DFT results

Crystal & Symmetry & System & Method & Remark & Calculated largest energy gap near the Fermi level [eV] \\
\hline
InSiTe3 & P-31m & Zn_{In} defect, 1-in-6 replacement & HSE06+D3(BJ) & doubtful: the run may have ended in a false, metastable or unconverged electronic or spin state & 0.816 \\